| Formula | Case | Functional | Remark | Electric quadrupole interaction constant C_Q(⁶⁷Zn) [MHz] | Electric field gradient asymmetry parameter |
|---|---|---|---|---|---|
| a-InZnO (In:Zn = 1:1) | Zn atom (bonded to 4 O at 1.90 to 2.19 Å), quenched structure 2, no defects | DFT (r2SCAN) | such values missed their lab check; a learned potential made the glass; the sign means little, as η is near 1 | 30.6 | 0.95 |